Calculated properties

GGA-PBEsol gives InGa2AlP4 in I-4 a formation energy from the elements of -0.39 eV per atom.